Calculated properties

With collision-limit rate theory on ωB97M-V//ωB97X-D3(BJ), we obtain for the gas-phase formation of WH₄Br and HBr from WH₃Br₂ and H₂ by protonolysis (remark: this method missed its lab check on rates; no saddle was found, and the real rate may be far lower; strong spin-orbit coupling is left out) a log₁₀ of an upper limit to the reaction efficiency per collision at 100 °C in the high-pressure limit of -19.0, a log₁₀ of an upper limit to the reaction efficiency per collision at 200 °C in the high-pressure limit of -14.8, a log₁₀ of an upper limit to the reaction efficiency per collision at 300 °C in the high-pressure limit of -12.1 and a log₁₀ of an upper limit to the reaction efficiency per collision at 400 °C in the high-pressure limit of -10.2.
Calculations on the gas-phase protolysis Sn(NH2)Cl + NH3 → Sn(NH2)2 + HCl with collision-limit rate theory on ωB97M-V//ωB97X-D3(BJ) (remark: this method missed its lab check on rates; no saddle was found, and the real rate may be far lower) yield a log₁₀ of an upper limit to the reaction efficiency per collision at 100 °C in the high-pressure limit of -14.5, a log₁₀ of an upper limit to the reaction efficiency per collision at 200 °C in the high-pressure limit of -11.5, a log₁₀ of an upper limit to the reaction efficiency per collision at 300 °C in the high-pressure limit of -9.5 and a log₁₀ of an upper limit to the reaction efficiency per collision at 400 °C in the high-pressure limit of -8.1.
With collision-limit rate theory on ωB97M-V//ωB97X-D3(BJ), we obtain for the gas-phase reaction CuI + (CH₃)₂NNH₂ → Cu(CH₃N(CH₃)NH) + HI (remark: this method missed its lab check on rates; no saddle was found, and the real rate may be far lower; the pair may be trapped as a complex) a log₁₀ of an upper limit to the reaction efficiency per collision at 100 °C in the high-pressure limit of -23.6, a log₁₀ of an upper limit to the reaction efficiency per collision at 200 °C in the high-pressure limit of -18.7, a log₁₀ of an upper limit to the reaction efficiency per collision at 300 °C in the high-pressure limit of -15.5 and a log₁₀ of an upper limit to the reaction efficiency per collision at 400 °C in the high-pressure limit of -13.3.
Calculations on the exchange reaction YCl₃(g) + Al(C₂H₅)₃(g) → Y(C₂H₅)Cl₂(g) + Al(C₂H₅)₂Cl(g) with collision-limit rate theory on ωB97M-V//ωB97X-D3(BJ) (remark: not checked against measurements; no saddle was found, and the real rate may be far lower; the pair may be trapped as a complex) yield a log₁₀ of an upper limit to the reaction efficiency per collision at 100 °C in the high-pressure limit of -6.0, a log₁₀ of an upper limit to the reaction efficiency per collision at 200 °C in the high-pressure limit of -4.5, a log₁₀ of an upper limit to the reaction efficiency per collision at 300 °C in the high-pressure limit of -3.6 and a log₁₀ of an upper limit to the reaction efficiency per collision at 400 °C in the high-pressure limit of -2.9.